orthorhombic AsNS₂Cl₆ [Immm] / HSE06+D3 / cell volume per atom 25.9 Å³ per atom